GeS₂ (I4̄2d), Te substituting for S (Te_{S}), 3.12% Te by hybrid DFT (HSE06) => a 5.769 Å, lattice parameter c 9.047 Å, mean dopant–neighbour distance over the 2 closest atoms 2.537 Å, atomic volume change ΔΩ/Ω_0 1.676 %
Zr2Ti3NbN6 (P3m1) by DFT (r2SCAN) => a 3.098 Å, lattice parameter c 15.23 Å
BaSe₃ (P2₁2₁2) by DFT (r2SCAN) => a 8.733 Å, lattice parameter b 10.55 Å, lattice parameter c 5.374 Å
La₃TiSb₅ (P6₃/mcm), Mg substituting for Ti (Mg_{Ti}), 1 in 4 by DFT (r2SCAN) => a 9.602 Å, lattice parameter c 6.373 Å, mean dopant–neighbour distance over the 8 closest atoms 3.002 Å, atomic volume change ΔΩ/Ω_0 0.576 %
VMoAs₄ (Cm) by DFT (r2SCAN) => a 9.067 Å, lattice parameter b 3.327 Å, lattice parameter c 7.559 Å
WGe₂ (I4/mmm), Zn substituting for Ge (Zn_{Ge}), 1 in 18 by DFT (r2SCAN) => a 3.315 Å, lattice parameter c 8.207 Å, mean dopant–neighbour distance over the 10 closest atoms 2.721 Å, atomic volume change ΔΩ/Ω_0 -0.211 %
ZrRu2Si2 (I4/mmm) by DFT (r2SCAN) => a 4.078 Å, lattice parameter c 9.328 Å
LaMnNP (P4/nmm), Ba substituting for La, 1 in 8 by DFT (PBEsol) => a 3.778 Å, lattice parameter c 8.236 Å, mean dopant–neighbour distance over the 5 closest atoms 2.739 Å, atomic volume change ΔΩ/Ω_0 1.370 %
V2Pd9Bi (P4/mmm) by DFT (r2SCAN) => a 3.959 Å, lattice parameter c 11.87 Å
Zn₂Al₇ (P3̄1m), Cd substituting for Zn (Cd_{Zn}), 1 in 6 by DFT (r2SCAN) => a 4.891 Å, lattice parameter c 6.960 Å, mean dopant–neighbour distance over the 12 closest atoms 2.871 Å, atomic volume change ΔΩ/Ω_0 1.908 %
Au₄Ag₃ (Immm) by DFT (r2SCAN) => a 2.879 Å, lattice parameter b 4.156 Å, lattice parameter c 20.36 Å, ρ_calc 15.15 g cm⁻³, mean nearest-neighbour distance 2.879 Å, shortest nearest-neighbor distance 2.879 Å
YSc₂GaC (P4/mmm) by DFT (r2SCAN) => a 4.507 Å, lattice parameter c 4.807 Å, ρ_calc 4.431 g cm⁻³, mean nearest-neighbour distance 2.470 Å, mean separation ⟨d⟩ between gallium and its 12 closest neighbors 3.259 Å